Computed values

At the HISS level, a (110) slab of RhZnSn (#216) (4.3 Å film) (remark: doubtful: it includes the strain energy of another functional's geometry) shows a surface energy of 1.12 J/m2.
According to HISS, a neutral Ba vacancy in Ba2LaNbO6 (P21/c) (40-atom cell) has a computed widest gap near the Fermi level of 2.404 eV, a computed gap between filled and empty levels of 1.575 eV and a largest spin moment on one atom of 0.750 μB.
According to HSE06 hybrid DFT, Al substituting for Ga in Zr4GaSb (P4/mcc) (1 in 4) has a density of states within about 0.4 eV of the Fermi level of 0.502 states/eV per atom.
According to MACE-MPA-0 (machine-learned potential), a neutral Ga vacancy (site 2 of 3) in Ga3Al5P7As (R3m) (48-atom cell, from the pure elements) has a formation energy of 3.30 eV.
At the rMS-RPBEl level, a (010) slab of InAl₄PAs₄ (#8) (6.1 Å film) shows an ionization energy of 5.36 eV.
According to DFT-LDA, a (100) slab of YCoSn (#62) (7.2 Å film) has a work function of 4.58 eV.
At the r2SCAN+D3(BJ) level, a (112̄0) slab of Cd₃HgS₂Te₂ (#156) (10.9 Å film) (remark: doubtful: it includes the strain energy of another functional's geometry) shows a surface energy of 0.29 J/m2.
According to HSE06 hybrid DFT, a (101̄0) slab of ZrCu₂Ga (#194) (7.2 Å film) has a density of states within about 0.2 eV of the Fermi level of 0.389 states/eV per atom.
At the HSE06 hybrid DFT level, YPdGa2 (Cmcm) (remark: doubtful: it includes the strain energy of another functional's geometry) shows a formation energy of -0.95 eV/atom.
According to EAM (force field), Ag7Au2 (C2/m) has a shear modulus (Hill average) of 31.40 GPa, a Young's modulus (Hill average) of 86.14 GPa, a highest zone-centre vibration of the computed cell of 172.4 cm⁻¹, a Poisson's ratio (Hill average) of 0.371, a longitudinal speed of sound in a polycrystal of 3.505 km/s and a transverse speed of sound in a polycrystal of 1.585 km/s.
According to DFT (PBEsol), a neutral Ge vacancy (site 3 of 7) in SnGe₁₁ (#25) (24-atom cell, Ge-rich) (remark: doubtful) has a formation energy of 1.71 eV.
At the DFT (PBEsol) level, Sb₂GeO₅ (#36) shows a formation energy of -1.51 eV/atom.
According to PBEsol+DMFT, a neutral vanadium vacancy in V₂WB₆ (#191) (27-atom cell) has a largest lasting moment of a d shell in the paramagnet of 0.183 μB and a largest instantaneous moment of a d shell of 1.792 μB.
At the SCAN0 level, a neutral S vacancy (site 2 of 6) in Pb₅Sn₃S₈ (#25) (32-atom cell) (remark: doubtful: the cells may differ in a second way, such as a distortion that only some of them made, so their differences needn't come from the stated change) shows a computed widest gap near the Fermi level of 1.026 eV and a computed gap between filled and empty levels of 1.026 eV.
At the HSE06 hybrid DFT level, a (111) slab of Rh₃Ga (#221) (13.1 Å film) shows a density of states within about 0.2 eV of the Fermi level of 0.653 states/eV per atom.
At the WC level, TaWSi₄ (#123) shows a density of states within about 0.2 eV of the Fermi level of 0.215 states/eV per atom.